Calculated properties

Pd6Ge2Bi [P-62m], (10-11) surface | r2SCAN meta-GGA (remark: on the second side of (10−11), with the saddle 0.16 eV below the gas) | barrier to splitting gaseous H2 in r2SCAN: 0 eV
Sr3Sc2O5Te [P4/mmm] | r2SCAN meta-GGA | net moment: 0.00 μB per atom
MgCr2O4 [Fd-3m] | r2SCAN+U | shear modulus: 77 GPa | Young's modulus: 202 GPa
Ti4CuAu3 [Amm2] | r2SCAN meta-GGA | net moment: 0.00 μB per atom
Ba2RhPd [Cm], (112) surface plane | r2SCAN meta-GGA | surface energy: 0.61 J/m²
barium stannate (BaSnO3) [P6_3/mmc], (10-12) surface plane | r2SCAN meta-GGA (remark: may be polar) | surface energy: 1.45 J/m²
HfCo2 [P6_3/mmc], (11-20) surface plane | r2SCAN meta-GGA | surface energy: 2.49 J/m²
CaPaSb2 [P4/mmm] | r2SCAN meta-GGA | volume: 31.1 Å³ per atom
KSe2 [I4/mcm] | r2SCAN+rVV10 | energy of formation: -0.69 eV per atom
BiAlO3 [R-3] | HSE06 hybrid DFT | calculated least direct gap: 4.40 eV
ordered YTe0.5Se0.5 [P6_3/mmc] | r2SCAN+rVV10 | shear modulus: 41 GPa | Young's modulus: 105 GPa
MgPtTeO6 [P6_322] | HSE06 hybrid DFT | calculated least direct gap: 4.28 eV
Hg2Ni2O7 [Fd-3m] | r2SCAN meta-GGA | bulk modulus: 189 GPa
Ti6Pd16Be7 [Fm-3m] | DFT-LDA | shear modulus: 54 GPa | Young's modulus: 149 GPa
LiMg15Al2Te18 [P-1] | HSE06 hybrid DFT | calculated band gap: 2.87 eV
Sc2HfTaN4 [P4/mmm] | r2SCAN meta-GGA | bulk modulus: 268 GPa
LiNi12In28 [Pm-3m] | r2SCAN meta-GGA | bulk modulus: 87 GPa
Li13CuZr7N14 [P3] | HSE06 hybrid DFT | calculated band gap: 2.60 eV
Ni3InGeS2 [R-3m] | r2SCAN meta-GGA | bulk modulus: 89 GPa
RbCu2TaTe4 [Ama2] | r2SCAN+rVV10 | volume: 30.9 Å³ per atom
cerium disilicide (CeSi2) [P6/mmm] | r2SCAN meta-GGA | density: 5.41 g/cm³ | energy above competing phases: -13 meV/atom | cohesive energy: 5.11 eV/atom | states at Fermi level: 0.85 per eV per atom [experimental value: CeSi2 (tetragonal, I41/amd): density = 5.31 g/cm³ (298 K)]
NbPd3Te [Pmmm] | r2SCAN meta-GGA | shear modulus: 32 GPa | Young's modulus: 79 GPa
Sc3Al5O12 [Ia-3d] | r2SCAN meta-GGA | electron self-trapping energy: 0.35 eV | depth of the self-trapped electron's level: 1.08 eV | depth of the level of an electron self-trapped on Sc: 1.08 eV
BaC6 [P6_3/mmc] | r2SCAN meta-GGA | shear modulus: 95 GPa | Young's modulus: 235 GPa
BaCaLuHO3 [Pnma] | r2SCAN meta-GGA | energy of formation: -2.79 eV per atom
Gd2IrO6 [P2_12_12_1] | r2SCAN meta-GGA | net moment: 0.00 μB per atom
TiNb5C4 [C2/m] | r2SCAN meta-GGA | net moment: 0.00 μB per atom
BiNb2O6 [R3] | r2SCAN meta-GGA | density: 6.50 g/cm³ | cohesive energy: 5.93 eV/atom | states at Fermi level: 0.332 per eV per atom
ZnAu2O4 [I4_1/amd] | r2SCAN meta-GGA | energy of formation: -0.51 eV per atom
Ba2Ta15O32 [R-3] | r2SCANh | density: 9.34 g/cm³
Ba3PtZrSe2S4 [Cc], potassium-on-barium substitution | r2SCAN, against HSE06's band edges | defect's acceptor level, above the valence-band top: 0.49 eV | defect's deepest level, from the nearer band edge: 0.49 eV | peak energy of the acceptor's emission: 1.55 eV | defect's classical barrier to capture: 1.48 eV
Bi5Zr5Se16 [Cm] | rev-vdW-DF2 | net moment: 0.00 μB per atom